Within DFT (PBEsol), kesterite Ag2ZnSiS4 is found to have a computed minimum direct band gap of 1.663 eV. Measurements on Ag2ZnSiS4 (monoclinic, Pc) find a band gap of 3.28 eV (direct).
orthorhombic RbAu2PSe4 (I222, No. 23) (external pressure of 1.5 GPa) was studied in DD-RSH-CAM, where its computed minimum direct band gap equals 2.083 eV.
Within HISS, hexagonal GeSb4Te7 (P-3m1) is found to have a computed minimum direct band gap of 0.638 eV.
monoclinic Au2HgSiS3Te (Cm, No. 8) (+2.25% equibiaxial strain in (001), other strain components zero) was studied in DFT-LDA (remark: doubtful: the gap is so narrow that the bands may be crossed or inverted), where its computed minimum direct band gap equals 0.208 eV.
Within DD-RSH-CAM+SOC, rhombohedral Cd3Hg2S4Se (R3m, No. 160) is found to have a computed minimum direct band gap of 1.153 eV.
BaLuO6I (P312) (+2% biaxial strain in the (0001) plane) was studied in DD-r2SCANH+SOC, where its computed minimum direct band gap equals 5.763 eV.
rhombohedral BeZn4SSe4 (R3m, No. 160) was studied in HSE12s, where its computed minimum direct band gap equals 2.882 eV and its hole effective mass (harmonic mean over directions) equals 0.353 m_0.
monoclinic CsLaTi2O6 (C2/m, No. 12) was studied in DFT (PBEsol), where its computed minimum direct band gap equals 3.418 eV.